First-principles data

compound, symmetry, functional, bulk modulus B [GPa]
DyMg₅Bi₄, P3̄m1, r2SCAN meta-GGA, 43
Pd₂Se, Pnma, r2SCAN+rVV10, 124